Simulation summary

Crystal; Case; Method; Remark; Result
bare TiN(100); "reaction Hf(NMe2)4 → C8H23HfN4* + H* (by C-H scission, on the surface's metal atoms; Hf(NMe2)4 = tetrakis(dimethylamido)hafnium) at a full inhibitor layer of bis(dimethylamino)dimethylsilane (bound by SiMe2(NMe2)2 → SiC4H12N* + C2H6N*; 1.1 per nm²), less one molecule per cell,, 1.78 nm² cell"; r²SCAN+rVV10; "not checked against measurements; no path to this product was searched"; reaction energy from the separated reactants to the adsorbed products -2.47 eV
Si; tin at a substitutional site paired with nitrogen at a substitutional site, charge 0, spin 1/2, about C3v symmetry, nucleus: Si with 4 Si at 2.34 to 2.36 Å, 3.94 Å from the atom with the most spin, mean of 3 alike; r²SCAN on HSE06 geometries; the isotropic part lacks core polarization; "Si-29 contact hyperfine constant -19.9 MHz; ²⁹Si anisotropic hyperfine parameter b (with A∥ = a + 2b) -2.28 MHz"
gas-phase reaction HCl + cyclo[OSiH2OSiH2OSiH2OSiH2] → HOSiH2OSiH2OSiH2OSiH2Cl; "second reactant: a molecular model of a siloxane ring of four Si; surface modeled: silica"; ωB97M-V//ωB97X-D3(BJ); not checked against measurements; "H(products) − H(reactants) at 298 K 8.0 kJ mol⁻¹; ΔrG(100 °C, 1 bar) 53.2 kJ mol⁻¹; ΔrG(200 °C, 1 bar) 65.3 kJ mol⁻¹; ΔrG(300 °C, 1 bar) 77.3 kJ mol⁻¹; ΔrG(400 °C, 1 bar) 89.2 kJ mol⁻¹"
amorphous HfO2 with 6.7 OH per 100 Å² of surface; "reaction O-[C6H11]* + HfCl4 → O-HfCl3* + [C6H11]Cl at a full inhibitor layer of 3-hexyne (bound by hexyne + H* → C6H11*; 2.5 per nm²), 1.19 nm² cell"; r²SCAN+rVV10; "not checked against measurements; one patch of a glass that a learned potential made; the separated products may be too high"; reaction energy from the separated reactants to the separated products -0.55 eV
the reaction CHCCHC* → CCHCC* + H* on Ru(10-15); -; harmonic transition-state theory on RPBE//rev-vdW-DF2; -; "200 °C forward rate constant, log10(k/s⁻¹) 6.1; 300 °C forward rate constant, log10(k/s⁻¹) 7.5; 400 °C forward rate constant, log10(k/s⁻¹) 8.4; log10 of the site-normalized backward rate constant in s⁻¹ at unit coverages, 300 °C 5.8"
β-Si3N4(0001) with 6.0 NH2 and 6.0 NH per nm²; "Cl atom (bonded to B; accepting an H bond from N; one of 3 alike) of intact adsorbed BCl3, coverage 0.67 per nm²"; HSE06 ΔSCF on r²SCAN+rVV10 geometries; not checked against measurements; chemical shift ΔEb of the chlorine 2p3/2 binding energy relative to chlorine bonded to boron in BCl3 vapour -3.80 eV
antiparallel bilayer of SnSe2 on GaSe with its upper layer shifted 5/6 of the cell's long diagonal from AbbA AcB stacking; sites lettered from the bottom, anions in capitals, strained to a common lattice, AbbA BaC is at 1/3; r²SCAN+rVV10; not checked against measurements; "energy difference from the AbbA BaC stacking order 44.26 meV per unit cell; interlayer distance between facing atomic planes 3.619 Å; electrostatic potential difference (vacuum above minus vacuum below) -40.3 mV"
ligand-exchange equilibrium [In(H2O)6]³⁺ + C3H6NO2⁻ ⇄ [In(C3H6NO2)(H2O)4]²⁺ + 2 H2O in aqueous medium; ligand, in any protonation state: L-alaninate; PBE0-D3(BJ)/SMD//B3LYP-D4 with no outer waters; "the same calculation in ωB97M-V/SMD missed its lab check; the method's mean absolute error on like measurements is 8.8 log units"; log K for binding at 25 °C 20.2